According to MACE-MPA-0+D3(BJ) (machine-learned potential), monoclinic MgCdZn2Si2O8 (C2) (remark: doubtful: it relaxed to a cell whose proportions differ from the given one's by over 8%) has a Hill shear modulus of 31.71 GPa, a Hill Young's modulus EH of 84.62 GPa, a frequency of the highest optical mode at Γ in the computed cell of 890.8 cm^-1, a formation energy referenced to the I212121 phases of CdZnSiO4 and MgZnSiO4 of 10.89 meV/atom, a Poisson's ratio (Voigt–Reuss–Hill average) of 0.334 and a speed of sound (longitudinal, polycrystalline) of 5.286 km s⁻¹.
According to PET-OMat-S (machine-learned potential), a neutral vacant tellurium site (Va(Te)) in NaCl-type strontium monotelluride (supercell size: 32 atoms, chemical potential limit: Te-rich) has a formation energy E_f of 4.05 eV.